DFT results

amorphous HfO2 with 6.7×10¹⁴ OH/cm², reaction CH3O3S* + H2O → MeSO3H + OH* at a full inhibitor layer of methanesulfonic acid (bound by MeSO3H + OH* → CH3SO3* + H2O; 4.2 per nm²), 1.19 nm² cell / optB88-vdW//r²SCAN+rVV10 (remark: r2SCAN+rVV10 missed its lab check on layers' densities and losses; a higher saddle may lie on the way; one patch of a glass that a learned potential made) / activation barrier (from the adsorbed state) 2.42 eV / transition-state energy (relative to the separated reactants) 1.53 eV